Calculated properties

## Zr$_2$CN [No. 166], substitutional O on the N site, 1 in 7
PBEsol results
a: 3.262 angstrom
lattice constant c: 16.00 angstrom
average distance from the dopant site to its 6 nearest neighbors: 2.359 angstrom
volumetric strain based on volume per atom: 0.035 %

## ilmenite-type magnesium metastannate, substitutional Sb on the Mg site, 1 in 8
r2SCAN results
a: 5.353 angstrom
lattice constant c: 14.14 angstrom
average distance from the dopant site to its 6 nearest neighbors: 2.271 angstrom
volumetric strain based on volume per atom: 3.644 %